perovskite (BaTiO$_{3}$)_8 containing 1 Ti-site Y and 1 O-site F, lowest arrangement found, stress-free, space group P1, pseudocubic axes a ≤ b ≤ c, single domain at 0 K and fixed strain; LDA (remark: the same calculation in r2SCAN+rVV10 missed its lab check; the cell is polar, so this may be a frozen ferroelectric's response); static permittivity along a 54.7; static permittivity along b 32.7